Ti2PdAu2 (Cmcm) | DFT-r2SCAN | electrons per atom (filled shells, Ti 3d) 2.8 | band centre from the Fermi level (filled shells, Ti 3d) -1.77 eV | electrons per atom (filled shells, Pd 4d) 9.2 | band centre from the Fermi level (filled shells, Pd 4d) -3.57 eV | electrons per atom (filled shells, Au 5d) 9.6 | band centre from the Fermi level (filled shells, Au 5d) -5.09 eV
SrAg2GeSe2S2 (C2) | DFT-r2SCAN | mean Bader charge (Ag) 0.35 e | mean Bader charge (Sr) 1.59 e | mean Bader charge (Ge) 1.23 e | mean Bader charge (Se) -0.81 e | mean Bader charge (S) -0.94 e